compound  symmetry  case  theory  remark  result
Ca₂MoN₃  P1̄  N-site O (ON) (site 2 of 3), 1 out of 18  DFT-r2SCAN  -  ΔE_sub -1.37 eV
HfCu4Al  F-43m  neutral Hf-on-Cu antisite, 48-atom cell  OFR2  -  density of electronic states g(E) within roughly 0.4 eV on either side of the Fermi level 0.464 states/eV per atom
Sr₂SbSnAs  P1̄  As-site Si (SiAs), 1 out of 6  MACE-MPA-0+D3(BJ) (machine-learned potential)  -  ΔE_sub 1.94 eV
NiCuAg₅Zn  Pmmm  -  DFT-r2SCAN  -  V/N 15.3 Å^3/atom
K₂NaH₃Cl₆  C2/m  -  DFT-r2SCAN  -  calculated E_gap 6.11 eV
Ru₂PtNiAl₄  P4/mmm  Ni-site Cu (CuNi), 1 out of 4  DFT-HSE06  -  density of electronic states g(E) within roughly 0.4 eV on either side of the Fermi level 0.192 states/eV per atom
Hg₁₀SSeTe₈  P1  neutral Hg vacancy defect (VHg) (site 2 of 10), periodic cell with 40 atoms  DFT-HSE06  -  calculated width of the largest electronic gap close to E_F 0.336 eV; calculated HOMO-LUMO gap 0.000 eV
Cs₂SnCl₄Br₂ (100) surface  I4/mmm  film 7.5 angstroms in thickness  DFT-r2SCAN  -  calculated E_gap 2.89 eV
Pd7Ag6  R-3m  (10-11) surface, 4.4 Å film  DFT-HSE06  -  density of electronic states g(E) within roughly 0.2 eV on either side of the Fermi level 0.404 states/eV per atom
La₂HfO₅  Cmcm  neutral La on the Hf site (LaHf), periodic cell with 48 atoms  DFT-HSE06  -  calculated width of the largest electronic gap close to E_F 4.960 eV; calculated HOMO-LUMO gap 0.000 eV
TaNb₁₂Sb₃  Pmmm  -  rev-vdW-DF2  -  density of electronic states g(E) within roughly 0.4 eV on either side of the Fermi level 0.777 states/eV per atom
Pb₂Sn₄S₃Se₃  P2/m  -  vdW-DF2  doubtful: it includes the strain energy of another functional's geometry  E_form -0.52 eV/atom